MoTe2, sheet
functional: DFT (PBE)
mean distance to the nearest neighbour: 2.735 Å
height between the outermost atoms: 3.619 Å
lattice constant a: 3.553 Å
mean distance from the Mo site to its 6 nearest neighbours: 2.735 Å